Computed values

According to DD-PBE0 on HSE06 geometries, Cu at a substitutional site in Si (charge -2, spin 1/2, about Cs symmetry, nucleus: Si with 4 Si at 2.34 to 2.36 Å, 5.81 Å from the atom with the most spin) (remark: the isotropic part lacks core polarization) has a Si-29 contact hyperfine constant of -11.1 MHz and a b(²⁹Si) (A∥ = a + 2b) of -2.26 MHz.